Simulation summary

monoclinic HfO2, Si–vacancy complex (SiHf–VO), charge +1, spin 1/2, on the O site with 3 Hf at a mean 2.08 Å, about C1 symmetry, nucleus: O with 1 Si at 1.72 Å and 3 Hf at 2.23 to 2.58 Å, 3.86 Å from the atom with the most spin | PBEsol on HSE06 geometries (remark: this charge is never the stable one) | isotropic hyperfine interaction with the oxygen-17 nucleus: -21.5 MHz | ¹⁷O axial hyperfine parameter b with A∥ = a + 2b: -3.84 MHz | ¹⁷O CQ: -3.69 MHz | spin-up minus spin-down electron count in the atom's Voronoi cell: 0.068 electrons
alpha-quartz SiO2 in P3221, interstitial H next to interstitial H, charge -1, spin 1/2, about C2 symmetry, nucleus: O with 2 Si at 1.60 to 1.63 Å, 2.78 Å from the atom with the most spin, mean of 2 alike | DD-PBE0 on HSE06 geometries (remark: this charge is never the stable one) | isotropic hyperfine interaction with the oxygen-17 nucleus: -2.19 MHz | ¹⁷O axial hyperfine parameter b with A∥ = a + 2b: -1.24 MHz | ¹⁷O CQ: -5.57 MHz | spin-up minus spin-down electron count in the atom's Voronoi cell: 0.008 electrons